First-principles data

Q: What does HSE06 hybrid DFT give for the (110) surface of MgIrCoAl (space group F-43m) (4.2 Å film)?
A: The calculated electronic band gap is 0.00 eV.

Q: What does DFT (PBEsol) give for the (11-20) surface of NaGeP (space group P63mc) (10.9 Å film)?
A: The calculated electronic band gap is 0.52 eV.

Q: What does HISS give for SrPdSb (space group P6_3/mmc)?
A: The calculated electronic band gap is 0.00 eV.

Task: estimate the vdW-DF3-opt1 result for the (100) surface plane of Nb5Au (space group Cmmm) (9.2 Å thin film).
Answer: calculated electronic band gap 0.00 eV

Q: What does AM05 give for Nb2VRu6Zn3 (space group Immm)?
A: The calculated electronic band gap is 0.00 eV.

Task: estimate the DFT (PBEsol) result for the (100) surface plane of CsCo2S2 (space group I4/mmm) (5.6 Å thin film).
Answer: calculated electronic band gap 0.00 eV

Task: estimate the rev-vdW-DF2 result for the (001) surface plane of Cd4SnS5 (space group I4/mmm) (13.6 Å thin film).
Answer: calculated electronic band gap 0.00 eV

Q: What does HSE06 hybrid DFT give for the (110) surface plane of Hf3Mn2Ir (space group P4/mmm) (8.9 Å thin film)?
A: The calculated electronic band gap is 0.00 eV.

Q: What does HISS give for the (100) surface plane of CdHg2SSe2 (space group Cmc2_1) (6.4 Å thin film)?
A: The calculated electronic band gap is 2.63 eV.

Q: What does r2SCAN meta-GGA give for the (110) surface of Mg3HfAu4 (space group P4/mmm) (11.4 Å film)?
A: The calculated electronic band gap is 0.00 eV.

Q: What does r²SCAN+D4 give for the (110) surface plane of ordered LiBr0.5I0.5 (space group I-42d) (10.7 Å thin film)?
A: The calculated electronic band gap is 5.20 eV.

Task: estimate the DFT (PBEsol) result for a (001) film of Sr5Sn2 (about 8 Å thick, with In for the outermost Sn).
Answer: calculated electronic band gap 0.00 eV